DFT results

r²SCAN gives C at the Σ9 (114)[1-10] symmetric tilt grain boundary in fcc Rh (most stable site, one solute atom per 1.23 nm²) a shortest C–Rh interatomic distance involving the solute of 1.98 Å, a C solute charge from Bader analysis of -0.59 e and a volume of the Voronoi polyhedron around the C solute of 8.4 Å^3.